DFT results

RPA@r²SCAN gives KNCO (R3m) an energy of formation of -1.05 eV/atom. r²SCAN+D4 gives BaSr3Te4 (P4/mmm) an energy of formation of -2.05 eV/atom.